Relaxed structures from a DFT study of N(CH3)2 adsorbed on Al-terminated NiAl(100)

They can include metastable forms and reference structures, such as a clean host or a free molecule. Learned potentials proposed many of the starting structures, and made any amorphous part.

A slab (Al48C2H6NNi36), relaxed in rev-vdW-DF2 with the first 48 atoms held:
93
Lattice="10.3862 0 0 -3.9947 9.5872 0 0 0 25" pbc="T T F"
Al 1.997 0.4 6
Al 5.992 1.198 6
Al -0.399 1.997 6
Al 3.595 2.796 6
Al 7.59 3.595 6
Al 1.198 4.394 6
Al 5.193 5.193 6
Al -1.198 5.992 6
Al 2.796 6.791 6
Al 6.791 7.59 6
Al 0.399 8.389 6
Al 4.394 9.188 6
Ni 0 0 7.44
Ni 3.995 0.799 7.44
Ni 7.989 1.598 7.44
Ni 1.598 2.397 7.44
Ni 5.593 3.196 7.44
Ni -0.799 3.995 7.44
Ni 3.196 4.794 7.44
Ni 7.19 5.593 7.44
Ni 0.799 6.392 7.44
Ni 4.794 7.19 7.44
Ni -1.598 7.989 7.44
Ni 2.397 8.788 7.44
Al 1.997 0.4 8.881
Al 5.992 1.198 8.881
Al -0.399 1.997 8.881
Al 3.595 2.796 8.881
Al 7.59 3.595 8.881
Al 1.198 4.394 8.881
Al 5.193 5.193 8.881
Al -1.198 5.992 8.881
Al 2.796 6.791 8.881
Al 6.791 7.59 8.881
Al 0.399 8.389 8.881
Al 4.394 9.188 8.881
Ni 0 0 10.321
Ni 3.995 0.799 10.321
Ni 7.989 1.598 10.321
Ni 1.598 2.397 10.321
Ni 5.593 3.196 10.321
Ni -0.799 3.995 10.321
Ni 3.196 4.794 10.321
Ni 7.19 5.593 10.321
Ni 0.799 6.392 10.321
Ni 4.794 7.19 10.321
Ni -1.598 7.989 10.321
Ni 2.397 8.788 10.321
Al 2.012 0.422 11.798
Al 5.989 1.201 11.761
Al -0.352 1.995 11.77
Al 3.593 2.793 11.78
Al 7.585 3.597 11.761
Al 1.203 4.392 11.761
Al 5.195 5.196 11.78
Al -1.246 5.995 11.77
Al 2.8 6.787 11.761
Al 6.776 7.567 11.799
Al 0.379 8.431 11.77
Al 4.415 9.145 11.771
Ni 8.07 1.544 13.175
Ni 5.578 3.205 13.237
Ni -0.8 3.994 13.193
Ni 3.21 4.783 13.238
Ni 0.718 6.446 13.174
Ni -1.621 8.006 13.244
Ni 2.397 8.787 13.193
Ni -3.97 9.572 13.244
Ni 3.996 0.888 13.377
Ni 1.68 2.433 13.38
Ni 7.107 5.556 13.379
Ni 4.792 7.1 13.379
Al 6.079 1.184 14.546
Al 7.636 3.521 14.547
Al 1.151 4.469 14.545
Al 2.709 6.805 14.547
Al -0.377 2.003 14.611
Al -1.222 5.987 14.61
Al 0.396 8.411 14.611
Al 4.398 9.165 14.61
Al 1.991 0.39 14.673
Al 6.798 7.6 14.672
Al 3.653 2.88 14.762
Al 5.136 5.106 14.764
N 4.393 3.992 16.335
H 6.153 2.819 16.668
H 2.632 5.164 16.668
C 5.369 3.34 17.238
C 3.415 4.642 17.238
H 4.866 2.597 17.882
H 2.923 3.892 17.882
H 5.86 4.089 17.884
H 3.918 5.383 17.884

A slab (Al48C2H6NNi36), relaxed in rev-vdW-DF2 with the first 48 atoms held:
93
Lattice="10.3862 0 0 -3.9947 9.5872 0 0 0 25" pbc="T T F"
Al 1.997 0.4 6
Al 5.992 1.198 6
Al -0.399 1.997 6
Al 3.595 2.796 6
Al 7.59 3.595 6
Al 1.198 4.394 6
Al 5.193 5.193 6
Al -1.198 5.992 6
Al 2.796 6.791 6
Al 6.791 7.59 6
Al 0.399 8.389 6
Al 4.394 9.188 6
Ni 0 0 7.44
Ni 3.995 0.799 7.44
Ni 7.989 1.598 7.44
Ni 1.598 2.397 7.44
Ni 5.593 3.196 7.44
Ni -0.799 3.995 7.44
Ni 3.196 4.794 7.44
Ni 7.19 5.593 7.44
Ni 0.799 6.392 7.44
Ni 4.794 7.19 7.44
Ni -1.598 7.989 7.44
Ni 2.397 8.788 7.44
Al 1.997 0.4 8.881
Al 5.992 1.198 8.881
Al -0.399 1.997 8.881
Al 3.595 2.796 8.881
Al 7.59 3.595 8.881
Al 1.198 4.394 8.881
Al 5.193 5.193 8.881
Al -1.198 5.992 8.881
Al 2.796 6.791 8.881
Al 6.791 7.59 8.881
Al 0.399 8.389 8.881
Al 4.394 9.188 8.881
Ni 0 0 10.321
Ni 3.995 0.799 10.321
Ni 7.989 1.598 10.321
Ni 1.598 2.397 10.321
Ni 5.593 3.196 10.321
Ni -0.799 3.995 10.321
Ni 3.196 4.794 10.321
Ni 7.19 5.593 10.321
Ni 0.799 6.392 10.321
Ni 4.794 7.19 10.321
Ni -1.598 7.989 10.321
Ni 2.397 8.788 10.321
Al 1.992 0.401 11.761
Al 5.997 1.198 11.761
Al -0.398 2 11.78
Al 3.548 2.799 11.771
Al 7.593 3.591 11.761
Al 1.184 4.373 11.798
Al 5.173 5.235 11.771
Al -1.178 5.95 11.771
Al 2.81 6.812 11.798
Al 6.788 7.594 11.761
Al 0.446 8.386 11.771
Al 4.393 9.185 11.779
Ni 10.371 0.01 13.239
Ni 3.994 0.799 13.192
Ni 8.004 1.588 13.239
Ni 5.511 3.25 13.177
Ni 3.174 4.808 13.246
Ni 7.191 5.592 13.192
Ni 0.821 6.377 13.246
Ni -1.516 7.935 13.177
Ni 1.516 2.361 13.375
Ni -0.8 3.906 13.376
Ni 4.795 7.279 13.374
Ni 2.478 8.823 13.374
Al 2.044 0.325 14.546
Al 5.945 1.272 14.545
Al 7.504 3.609 14.546
Al 6.877 7.575 14.545
Al 3.572 2.79 14.612
Al 5.19 5.217 14.612
Al -1.195 5.968 14.612
Al 0.423 8.395 14.612
Al 1.204 4.403 14.671
Al 2.791 6.782 14.671
Al -0.456 1.912 14.763
Al 4.45 9.271 14.76
N 9.186 0.796 16.334
H 7.426 1.969 16.668
H -3.435 9.211 16.669
C 10.16 0.142 17.239
C 8.207 1.443 17.239
H 7.714 0.691 17.878
H 0.261 0.891 17.889
H 8.71 2.181 17.888
H 5.661 8.985 17.879
